[HISS] W3Ta in R-3m: volume = 16.1 Å³ per atom
[r2SCAN] Al3SiCN3 in Pm: volume = 10.4 Å³ per atom
[PBEsol] Cs2PbCl2At2 in I4/mmm: volume = 43.7 Å³ per atom
[HISS] Cd3Mg2Se2Te3 in R3m: volume = 31.6 Å³ per atom
[HSE06] Sr3Ca5N4Se in Cm: volume = 24.4 Å³ per atom
[HSE06] Al2GaSb3 in R3: volume = 29.2 Å³ per atom
[r2SCAN] Sr2MgCd3In2Sn2 in C2: volume = 27.7 Å³ per atom
[r²SCAN-L] TiCu2Ga in Fm-3m: volume = 13.4 Å³ per atom